AuNiSn, (001) slab, roughly 12 Å in thickness, outermost Sn sites occupied by Pb
functional: AM05
work function: 3.91 eV

ordered In0.5Ga0.5Te [R-3m], (11-20) surface plane, slab thickness = 8.5 Å
functional: r2SCAN+SOC
density of states within about 0.2 eV of the Fermi level: 0.348 states/eV per atom

Ga2AlAsSb2 [Imm2], (100) surface plane, slab thickness = 6.4 Å
functional: r2SCAN
ionization potential: 4.91 eV

Ga2AsSb [R3m], Te substituting for Sb (site 2 of 2), 1 in 8
functional: r2SCAN
remark: doubtful
density of states within about 0.4 eV of the Fermi level: 0.106 states/eV per atom